Compound, Space group, Case, Method, Remark, Result
Ni3S2, R32, -, r²SCAN, -, phonon contribution to the basal-plane electrical resistivity at room temperature 18.03 μΩ-cm; phonon-limited electrical resistivity ρ_c at room temperature 18.71 μΩ-cm; EPC constant λ 0.166; mean free path of electrons at room temperature 10.76 nm
WPtAg intermetallic, "P4/nmm, no. 129", (001)-plane biaxial strain: -2.4%, EAM (force field), -, cell volume per atom 16.2 A^3/atom
Hf2ZnCd, P4/mmm, -, PET-MAD-S 1.6 (machine-learned potential), doubtful: it relaxed to a cell whose proportions differ from the given one's by over 8%, elastic constant C44 77.27 GPa; ν_VRH 0.276; polycrystalline longitudinal sound velocity 3.872 km s⁻¹; aggregate shear-wave velocity V_S 2.155 km s⁻¹; Θ_D (elastic) 267.3 K
ordered Lu2Te2.5S0.5, "Pm, no. 6", -, GGA-PBEsol, doubtful, static relative permittivity 17.7